Calculated properties

crystal; symmetry; expt.; method; ε_∞ (r2SCAN)
Be5GeAs2Se4; P-4m2; -; DFT (r2SCAN); 6.94
Cd₂MgGeTe₂Se₂; #160; -; DFT (r2SCAN); 10.32
Mg₂GeSe₄; #121; -; DFT (r2SCAN); 4.97
NbAlBa₂O₆; #225; -; DFT (r2SCAN); 4.53
2H-SiC; P63mc; electronic permittivity = 6.84 (2H, along c); DFT (r2SCAN); 6.57
ZrYO₃; #5; -; DFT (r2SCAN); 6.65
Ni₃Cs₆As₂P₄; #63; -; DFT (r2SCAN); 7.09
Be₄Te₃Se; #215; -; DFT (r2SCAN); 6.60
Be2SiCN4; I-42m; -; DFT (r2SCAN); 4.52
KAuH3; I4/mmm; -; DFT (r2SCAN); 6.89
Al₂PON₃; #11; -; DFT (r2SCAN); 3.60
SnMgNd₂O₆; #14; -; DFT (r2SCAN); 4.11